Simulation summary

a (310)-oriented Pu2C3-type Th2C3 surface was studied in DFT (r2SCAN), where its surface energy γ equals 1.40 J m-2.
a (10-13)-oriented Ba2Sr3P3H surface (P63cm) was studied in DFT (r2SCAN) (remark: perhaps lowered by a distortion), where its surface energy γ equals 0.56 J m-2.
Within r2SCAN+rVV10, a (01-13)-oriented Sn5As2Te2 surface (P-3m1) is found to have a surface energy γ of 0.42 J m-2.
a (100)-oriented CaAlTiN3 surface (Cc) was studied in DFT (r2SCAN) (remark: may be polar), where its surface energy γ equals 1.71 J m-2.
The (001) surface of CdZnSn2As4 (I-4) was studied in r2SCAN+rVV10, where its surface energy γ equals 0.81 J m-2.
a (120)-oriented Cs3Fe2AuAl2H12 surface (P-1) (non-spin-polarized) was studied in r2SCAN+rVV10, where its surface energy γ equals 0.28 J m-2.
Within r2SCAN+rVV10, a (40-1)-oriented Tb2OBr3 surface (C2/m) is found to have a surface energy γ of 0.19 J m-2.
Within DFT (r2SCAN), a (331)-oriented half-Heusler TaIrGe surface (remark: may be polar) is found to have a surface energy γ of 2.52 J m-2.
a (010)-oriented Ag2Br surface (Cmcm) was studied in r2SCAN+rVV10, where its surface energy γ equals 0.15 J m-2.
The (321) surface of Na4ZnGa12P10 (I-43m) was studied in DFT (r2SCAN) (remark: perhaps lowered by a distortion), where its surface energy γ equals 0.78 J m-2.
Within r2SCAN+U, a (112)-oriented La2MnHfO6 surface (P21/c) is found to have a surface energy γ of 1.17 J m-2.
Within DFT (PBEsol), a (110)-oriented TmH2 surface (Fm-3m) is found to have a surface energy γ of 1.30 J m-2.
a (001)-oriented Tl5SrTiNbSe8 surface (P21212) was studied in r2SCAN+rVV10, where its surface energy γ equals 0.28 J m-2.
The (101) surface of Mo2Si (I4/mcm) was studied in DFT (r2SCAN), where its surface energy γ equals 2.46 J m-2.
Within DFT (r2SCAN), a (111)-oriented BaZnBr4 surface (Pnna) is found to have a surface energy γ of 0.20 J m-2.
a (221)-oriented L12-ordered AgAu3 surface was studied in DFT (r2SCAN), where its surface energy γ equals 1.01 J m-2.